DFT results

LDA predicts that the (010) surface plane of AgRbH₂Br₄ (space group I222) (thickness t = 8.1 Å) has a CBM depth below vacuum of 2.88 eV.
LDA predicts that the (010) surface plane of AlIn₂As₂Sb (space group Cm) (thickness t = 8.6 Å) has a CBM depth below vacuum of 3.99 eV.
r²SCAN+D3(BJ) gives the (100) surface plane of BiBO₃ (space group P2₁/c) (thickness t = 12.4 Å) a CBM depth below vacuum of 1.84 eV.
r²SCAN+D3(BJ) predicts that a sheet of Zr3S3Se2Te (space group Cm) (2 layers) (remark: doubtful) has a CBM depth below vacuum of 5.12 eV.
SOGGA predicts that the (010) surface plane of HgCd₄S₄Se (space group Cm) (thickness t = 4.2 Å) has a CBM depth below vacuum of 3.87 eV.
HSE06 predicts that the (100) surface plane of SrTe₃ (space group P-42₁m) (thickness t = 7.8 Å) has a CBM depth below vacuum of 3.92 eV.
r²SCAN predicts that the (010) surface plane of Al₃Ga₂AsSb₄ (space group Cm) (thickness t = 6.4 Å) has a CBM depth below vacuum of 4.76 eV.
HSE06 predicts that the (110) surface plane of IrK₂Cl₂Br₄ (space group C2/m) (thickness t = 11.5 Å) (remark: doubtful) has a CBM depth below vacuum of 5.75 eV.
HSE06 gives the (001) surface plane of V₂WO₆ (space group P4₂/mnm) (thickness t = 8.6 Å) (remark: doubtful) a CBM depth below vacuum of 3.08 eV.
r²SCAN gives the (11-20) surface plane of AlGa₃PAs₃ (space group P3m1) (thickness t = 4.0 Å) a CBM depth below vacuum of 3.68 eV.
HSEsol predicts that a (010) slab of ZnHg₃S₄ (~8 Å thick, indexed on the ordered crystal's axes) has a CBM depth below vacuum of 4.40 eV.
r²SCAN+rVV10 predicts that the (110) surface plane of Hg₂SSe (space group I-42d) (thickness t = 8.5 Å) has a CBM depth below vacuum of 4.75 eV.